tetragonal ordered Mg0.5Zn0.5Se (space group P-4m2), [100]–[001] shear strain: +0.75% by HSE06 => theoretical band gap Eg 2.9 eV